Simulation summary

Nb$_{4}$Cr$_{2}$Ga$_{5}$ [Ibam] by DFT-PBE -> cell volume per atom 16 Å³/atom
GdMn$_{4}$Si$_{2}$ [Pnnm] by PBE+U -> cell volume per atom 14 Å³/atom
Ca2TiSnO6 [P4/mmm] by PBEsol+U -> cell volume per atom 12 Å³/atom
GdCo$_{2}$Ga$_{3}$ [Cmcm] by PBE+U -> cell volume per atom 16 Å³/atom